Simulation summary

With harmonic transition-state theory on r²SCAN+rVV10//rev-vdW-DF2, we obtain for the RuO3(OH)* fragmentation step giving RuO3* + OH* on an Ru(10-15) slab (remark: the same calculation in rev-vdW-DF2 missed its lab check on barriers) a log₁₀ of the forward rate constant k_f (s⁻¹) at 200 °C of 10.3, a log₁₀ of the forward rate constant k_f (s⁻¹) at 300 °C of 10.8, a log₁₀ of the forward rate constant k_f (s⁻¹) at 400 °C of 11.2 and a log10(k_rev/s⁻¹) at 300 °C, per site at unit coverages of 4.4.
With harmonic transition-state theory on RPBE//rev-vdW-DF2, we obtain for the surface step CH3C(O)2CHC(CH)O* + O* → CH3C(O)2CHC(C)O* + OH* on the (110) face of molybdenum a 200 °C forward rate constant per site at unit coverages, log10(k/s⁻¹) of -2.0, a 300 °C forward rate constant per site at unit coverages, log10(k/s⁻¹) of 0.6, a 400 °C forward rate constant per site at unit coverages, log10(k/s⁻¹) of 2.5 and a log10(k_rev/s⁻¹) at 300 °C, per site at unit coverages of 8.1.